{"compound": "Ti6GaC5Sb", "space_group": "P21/m, No. 11", "method": "r2SCAN meta-GGA", "elongation of the Wulff polyhedron": 1.08, "degree of flatness of the equilibrium particle shape": 2.12, "relative area of the most exposed facet family in the Wulff construction [%]": 48, "mean specific surface energy of the Wulff polyhedron [J m-2]": 1.22, "formation energy of a 5 nm nanoparticle [eV per atom]": -0.724, "Wulff crystal sphericity": 0.77}